At the HSE06+SOC level, Bi3AsSe3 in P21/m shows a undoped Seebeck coefficient (third, 300 K) of -72 μV/K, a undoped Seebeck coefficient (third, 600 K) of 100 μV/K and a undoped Seebeck coefficient (third, 900 K) of 104 μV/K.
According to HSE06+SOC, CaCuSb in P63/mmc has a undoped Seebeck coefficient (a, 300 K) of 63 μV/K, a undoped Seebeck coefficient (a, 600 K) of 26 μV/K, a undoped Seebeck coefficient (a, 900 K) of 22 μV/K, a undoped Seebeck coefficient (c, 300 K) of -108 μV/K, a undoped Seebeck coefficient (c, 600 K) of -135 μV/K and a undoped Seebeck coefficient (c, 900 K) of -148 μV/K.
At the r2SCAN+SOC level, Ca4N2S in Cmcm shows a undoped Seebeck coefficient (900 K) of -387 μV/K.
According to r2SCAN+SOC, Ba5P4 in Cmce (remark: The undoped crystal's own electrons and holes change the coefficient by 10 μV/K or more up to 10¹⁸ per cm³ at 900 K, and the second set's often at heavier doping and lower temperature too. Those values hang on the gap, and on giving electrons and holes the same relaxation time. r2SCAN usually makes a gap too narrow. HSE06 gives these bands a gap of 1.52 eV) has a undoped Seebeck coefficient (a, 600 K) of 57 μV/K, a undoped Seebeck coefficient (a, 900 K) of 102 μV/K, a undoped Seebeck coefficient (b, 600 K) of 305 μV/K, a undoped Seebeck coefficient (b, 900 K) of 203 μV/K, a undoped Seebeck coefficient (c, 600 K) of 636 μV/K and a undoped Seebeck coefficient (c, 900 K) of 385 μV/K.
According to r2SCAN+SOC, BaAgVS4 in P21/m (remark: The undoped crystal's own electrons and holes change the coefficient by 10 μV/K or more up to 10¹⁸ per cm³ at 900 K, and the second set's often at heavier doping and lower temperature too. Those values hang on the gap, and on giving electrons and holes the same relaxation time. r2SCAN usually makes a gap too narrow. HSE06 gives these bands a gap of 1.83 eV) has a undoped Seebeck coefficient (600 K) of 181 μV/K and a undoped Seebeck coefficient (900 K) of 147 μV/K.
At the HSE06+SOC level, Mg3BN3 in P4/mmm shows a undoped Seebeck coefficient (900 K) of -237 μV/K.
At the HSE06+SOC level, YPtGe2 in Immm shows a undoped Seebeck coefficient (a, 300 K) of 7 μV/K, a undoped Seebeck coefficient (a, 600 K) of 14 μV/K, a undoped Seebeck coefficient (a, 900 K) of 19 μV/K, a undoped Seebeck coefficient (b, 300 K) of 9 μV/K, a undoped Seebeck coefficient (b, 600 K) of 13 μV/K and a undoped Seebeck coefficient (b, 900 K) of 13 μV/K.
At the r2SCAN+SOC level, hexagonal BaZrSe3 in P63/mmc (remark: The undoped crystal's own electrons and holes change the coefficient by 10 μV/K or more up to 10¹⁹ per cm³ at 300 K, up to 10²⁰ at 600 K and up to 10²⁰ at 900 K, and the second set's often at heavier doping and lower temperature too. Those values hang on the gap, and on giving electrons and holes the same relaxation time. r2SCAN can close a real gap. HSE06 gives these bands a gap of 0.02 eV) shows a undoped Seebeck coefficient (a, 300 K) of 83 μV/K, a undoped Seebeck coefficient (a, 600 K) of 102 μV/K, a undoped Seebeck coefficient (a, 900 K) of 132 μV/K, a undoped Seebeck coefficient (c, 300 K) of -183 μV/K, a undoped Seebeck coefficient (c, 600 K) of -178 μV/K and a undoped Seebeck coefficient (c, 900 K) of -169 μV/K.